Calculated properties

Within GGA-PBEsol, tetragonal HfSc2Zn3 intermetallic (space group P4/mmm, no. 123) is found to have an elastic constant C33 of 124.6 GPa, an elastic constant C44 of 78.78 GPa, a Poisson's ratio (Hill average) of 0.293, a longitudinal speed of sound in a polycrystal of 4.654 km/s, a transverse speed of sound in a polycrystal of 2.517 km/s and an elastic Debye temperature of 320.8 K.
tetragonal Ca4AgO5 (calcium silver oxide) (space group I4/m, no. 87) was studied in HSE, where its density of states within about 0.2 eV of the Fermi level equals 0.267 states/eV per atom.
tetragonal WZn7 intermetallic (space group I4/mmm, no. 139) was studied in PET-OMat-S (machine-learned potential), where its bulk modulus equals 114 GPa.
tetragonal Ru4Pd4Ni intermetallic (space group I4/mmm, no. 139) (uniaxial strain ∥ [001]: +1%) was studied in MACE-MPA-0 (machine-learned potential), where its volume equals 14.3 Å³ per atom.